When the ErGa3/AlN(000-1) interface is calculated with r2SCAN with HSE06 band edges (remark: this method failed its lab check; 4f levels left out), the n-type barrier height is 2.14 eV and the p-type barrier height is 3.47 eV. We ran r²SCAN on NbAl3 on 4H-SiC(000-1) and found that its areal energy density of the interface is 1.76 J m⁻². We ran dielectric-dependent PBE0 on a-Al0.6Ta0.4O1.9 on a Si substrate (remark: a learned potential made the glass; this method failed its lab check) and found that its calculated electronic band gap of the insulating layer is 6.488 eV. We ran r2SCAN+rVV10 on Co2Si(001) on monoclinic Al2O3(100) (remark: this method failed a lab check: work of separation) and found that its work of separation is 0.65 J m⁻². We ran r2SCAN with HSE06 band edges on the YGa2/ZnTe(001) interface (remark: this method failed its lab check) and found that its n-type barrier height is 0.37 eV and its p-type barrier height is 1.59 eV. When Fm-3m Pd(100) on I-42m Cu2CdSnTe4(001) is calculated with r2SCAN+rVV10 (remark: this method failed a lab check: work of separation), the work of separation is 2.27 J m⁻². We ran r2SCAN+rVV10 on Sn(100)/Al-terminated V2AlC(0001) and found that its work of separation is 1.73 J m⁻², its effective work of adhesion min(W_sep, 2γ_metal) is 1.19 J m⁻², its equilibrium contact angle is 0 degrees and its interfacial distance is 2.56 angstrom. We ran r2SCAN+rVV10 on Ba3Nb2O8(01-12) on LaRhO3(001) and found that its work of separation is 1.64 J m⁻², its minimum atom–atom distance between film and substrate is 2.04 angstrom and its dipole potential step across the interface is -0.88 eV.